Computed values

Formula; Space group; Functional; Result
Y6AgGe2S14; P1; r²SCAN; "average partial charge on silver by Bader partitioning 0.48 e; average partial charge on yttrium by Bader partitioning 2.05 e; average partial charge on germanium by Bader partitioning 1.44 e; average partial charge on sulfur by Bader partitioning -1.12 e"
La2Al2Se; R-3m; r2SCAN+rVV10; "average Bader volume of La 24.5 Å³; average Bader volume of Al 25.4 Å³; average Bader volume of Se 33.6 Å³"
Rb2CoPdCl6; R-3m; r2SCAN+U; electron effective mass m* 0.56 mₑ
monoclinic Gd2O3; -; r²SCAN; largest sphere-integrated spin magnetisation 6.85 Bohr magnetons
Ca3Cu2Sn3; Cmcm; r²SCAN; average interband contribution to Im(ε) in the 800–2500 nm range 17
Y6C2Te3Se; C2/m; r²SCAN; bulk elastic modulus 81 GPa
C16H11ClN2OS2; P-1; r2SCAN+rVV10; "Vzz(O) -17.6 ×10²¹ V/m²; electric field gradient asymmetry η at the oxygen nucleus 0.18; O quadrupolar coupling constant CQ (absolute value) 10.9 MHz; highest ν_NQR(O) 3.24 MHz; Vzz(Cl) 34.5 ×10²¹ V/m²; electric field gradient asymmetry η at the chlorine nucleus 0.14"
BiMnWO6; Cc; HSE; calculated electronic band gap 2.64 eV